Calculated properties

the F-transfer step from adsorbed SiH2F to the Mo(110) surface, SiH2F* → SiH2* + F* was studied in harmonic transition-state theory on rev-vdW-DF2 (remark: this method missed its lab check on barriers), where its log10 of the forward rate constant in s⁻¹ (200 °C) equals 3.6, its log10 of the forward rate constant in s⁻¹ (300 °C) equals 5.1, its log10 of the forward rate constant in s⁻¹ (400 °C) equals 6.2 and its log10 of the backward rate constant in s⁻¹ (300 °C, per site at unit coverages) equals 6.6.